We ran r²SCAN on the Y-Pt-Ga-Sn compound Y₂Pt₃GaSn₄ (P-4m2, no. 115) and found that its absorption of a small sphere in water (400 to 700 nm) is 14 μm²/μm³ and its absorption of a small sphere in water (700 to 1350 nm) is 5.4 μm²/μm³.

When potassium rhodium phosphide (KRhP) (P4/nmm, no. 129) is calculated with r²SCAN+rVV10, the absorption of a small sphere in water (400 to 700 nm) is 19 μm²/μm³ and the absorption of a small sphere in water (700 to 1350 nm) is 15 μm²/μm³.

We ran r²SCAN on the Ti-Mn-Fe compound Ti₃MnFe₄ (P4/mmm, no. 123) and found that its absorption of a small sphere in water (400 to 700 nm) is 12 μm²/μm³ and its absorption of a small sphere in water (700 to 1350 nm) is 5.8 μm²/μm³.

When Y5SnBi4 (I4/m) is calculated with r²SCAN+rVV10, the absorption of a small sphere in water (400 to 700 nm) is 13 μm²/μm³ and the absorption of a small sphere in water (700 to 1350 nm) is 8.5 μm²/μm³.

We ran r²SCAN on the Zr-V-Rh compound ZrVRh₆ (P4/mmm, no. 123) and found that its absorption of a small sphere in water (400 to 700 nm) is 8.7 μm²/μm³ and its absorption of a small sphere in water (700 to 1350 nm) is 2.4 μm²/μm³.

We ran r²SCAN on Ir2Al5 (Cccm) and found that its absorption of a small sphere in water (400 to 700 nm) is 13 μm²/μm³ and its absorption of a small sphere in water (700 to 1350 nm) is 6.7 μm²/μm³.

We ran r²SCAN on the Ag-Au-Bi compound Ag₅Au₂Bi (Immm, no. 71) and found that its absorption of a small sphere in water (400 to 700 nm) is 21 μm²/μm³ and its absorption of a small sphere in water (700 to 1350 nm) is 3.0 μm²/μm³.

We ran r²SCAN on the Mg-Ag-Zn compound Mg₂Ag₂Zn₁₅ (R-3m, no. 166) and found that its absorption of a small sphere in water (400 to 700 nm) is 7.4 μm²/μm³ and its absorption of a small sphere in water (700 to 1350 nm) is 2.7 μm²/μm³.

When the Cu-Au-Ga compound Cu₂AuGa (P4/mmm, no. 123) is calculated with r²SCAN, the absorption of a small sphere in water (400 to 700 nm) is 22 μm²/μm³ and the absorption of a small sphere in water (700 to 1350 nm) is 2.9 μm²/μm³.

When Pd3AgBi (P21/m) is calculated with r²SCAN, the absorption of a small sphere in water (400 to 700 nm) is 19 μm²/μm³ and the absorption of a small sphere in water (700 to 1350 nm) is 4.8 μm²/μm³.

We ran r²SCAN on the Y-Pt-Cu compound Y₂PtCu (Pmn2₁, no. 31) and found that its absorption of a small sphere in water (400 to 700 nm) is 23 μm²/μm³ and its absorption of a small sphere in water (700 to 1350 nm) is 5.8 μm²/μm³.

When LaY3Pt2 (Pmc21) is calculated with r²SCAN, the absorption of a small sphere in water (400 to 700 nm) is 23 μm²/μm³ and the absorption of a small sphere in water (700 to 1350 nm) is 6.7 μm²/μm³.